Calculated properties

According to optB86b-vdW on r2SCAN geometries, Ag in solid solution in RhAl (rhodium aluminide) [Pm-3m, #221] (element-rich limits at μi = μi(pure element) or where a vacancy formation energy reaches zero, other compounds neglected) (remark: the same calculation in r2SCAN missed its lab check; this route is in doubt) has an equilibrium activation energy for diffusion by the Rh vacancy mechanism, relative to its most stable site (Rh-rich limit) of 7.29 eV and an activation energy for Rh-vacancy-mediated diffusion at equilibrium under Al-rich conditions, referenced to the most stable site of 3.11 eV.